DFT results

When BiTi2Ta2Sb (No. 107) is calculated with r2SCAN, the density ρ is 10.46 g/cm3, the ⟨dNN⟩ is 2.807 Å, the unit-cell edge length a is 4.349 Å, the lattice parameter c is 13.23 Å and the avg. NN distance at the Ta site (5 neighbors) is 2.794 Å.
Experimentally, unstrained Ni3Si (Pm-3m) has a density of 7.87 g/cm³. We ran r2SCAN on Ni3Si (Pm-3m) (+1% biaxial strain in the (110) plane) and found that its density ρ is 8.047 g/cm3, its ⟨dNN⟩ is 2.433 Å, its shortest Si–X distance (X in the first shell) is 2.433 Å, its longest center-to-vertex distance in the Si coordination polyhedron is 2.474 Å and its lattice strain Δd/d0 of the (110) planes is -0.681 %.
We ran PBEsol on FePdMn4 (No. 38) (remark: doubtful) and found that its density ρ is 9.506 g/cm3, its ⟨dNN⟩ is 2.431 Å, its unit-cell edge length a is 4.004 Å, its unit-cell parameter b is 2.528 Å, its lattice parameter c is 13.19 Å and its avg. NN distance at the Fe site (12 neighbors) is 2.535 Å.
When Sc2Sb2S3Te3 (No. 10) is calculated with r2SCAN+D3(BJ), the density ρ is 4.980 g/cm3, the ⟨dNN⟩ is 2.679 Å, the unit-cell edge length a is 6.849 Å, the unit-cell parameter b is 3.937 Å, the lattice parameter c is 10.14 Å and the conventional unit-cell parameter β is 98.04 °.
We ran PBEsol on Mn2PdCoFe4 (No. 139) (remark: doubtful) and found that its density ρ is 9.362 g/cm3, its ⟨dNN⟩ is 2.458 Å, its unit-cell edge length a is 3.525 Å, its lattice parameter c is 14.23 Å and its avg. NN distance at the Mn site (12 neighbors) is 2.463 Å.
When PtMg2O4 (No. 65) is calculated with PBEsol, the density ρ is 6.599 g/cm3, the ⟨dNN⟩ is 2.054 Å, the unit-cell edge length a is 5.964 Å, the unit-cell parameter b is 8.520 Å, the lattice parameter c is 3.047 Å and the avg. NN distance at the Mg site (6 neighbors) is 2.135 Å.
When Mg2STe (No. 26) is calculated with PBEsol, the density ρ is 3.153 g/cm3, the ⟨dNN⟩ is 2.536 Å, the unit-cell edge length a is 4.305 Å, the unit-cell parameter b is 7.401 Å, the lattice parameter c is 6.885 Å and the avg. NN distance at the Mg site (4 neighbors) is 2.620 Å.
When ZrI2 (zirconium diiodide) (No. 148) is calculated with r2SCAN+D3(BJ), the density ρ is 5.607 g/cm3, the ⟨dNN⟩ is 2.891 Å, the unit-cell edge length a is 14.58 Å, the lattice parameter c is 9.993 Å and the shortest Zr nearest-neighbor distance is 2.875 Å.